Calculated properties

We ran DFT (r2SCAN) on the (100) face of tetragonal diiron arsenide (5.5 Å film) and found that its work function is 4.68 eV. We ran RPBE on the (010) face of orthorhombic TaNb3O8 (Cmmm) (3.5 Å film) and found that its work function is 5.17 eV. When the (11-20) face of WC-type niobium(III) nitride (4.4 Å film) is calculated with DFT (PBE), the work function is 3.79 eV. When NbN (phase not stated) is measured, the work function is 3.92 eV. We ran DFT (PBE) on the (101) surface of CuO (P42/mmc) (10.2 Å film) and found that its work function is 5.41 eV. In experiments on CuO (C2/c), the work function is 5.34 eV (photoelectric threshold of semiconductor, surface possibly not fully clean). We ran DFT-LDA on a 2D sheet of monoclinic SnGeSe4 (P2/m) (4 layers) (remark: doubtful) and found that its work function is 6.00 eV. When the (001) face of orthorhombic BaSn (Cmcm) (9.5 Å film) is calculated with DFT (PBEsol), the work function is 3.00 eV. We ran PW91 on the (11-20) surface of NbGeCSi (P3m1) (7.3 Å film) and found that its work function is 3.87 eV. We ran DFT (PBE) on the (110) surface of TiCrN2 (P4/mmm) (6.3 Å film) and found that its work function is 3.38 eV. When the (11-20) face of anti-CdI2-type disilver monofluoride (4.6 Å film) is calculated with r2SCAN+SOC, the work function is 4.33 eV. We ran PBE+D3(BJ) on a 2D sheet of rhombohedral NbSSe (R3m) (4 layers) (remark: doubtful) and found that its work function is 5.87 eV. When the (100) surface of TiSe (Pnma) (9.6 Å film) is calculated with DFT (PBEsol), the work function is 4.72 eV. We ran DFT (PBE) on a thin (001)-oriented layer of elemental iron (about 13 Å thick) and found that its work function is 3.91 eV. When the (100) surface of theta-Al2Cu (I4/mcm) (15.2 Å film) is calculated with DFT (r2SCAN), the work function is 4.46 eV. When the (110) face of orthorhombic PtNiZn2 (Pmmm) (6.4 Å film) is calculated with vdW-DF-cx, the work function is 4.65 eV. We ran DFT-LDA on the (100) face of rutile vanadium(IV) oxide (11.3 Å film) and found that its work function is 5.72 eV. In the lab, VO2 (P21/c) shows a work function of 4.81 eV. When a thin (100)-oriented layer of Cs2NF (about 7 Å thick (on the ordered crystal's own axes), with K for the outermost Cs) is calculated with DFT (r2SCAN), the work function is 1.01 eV.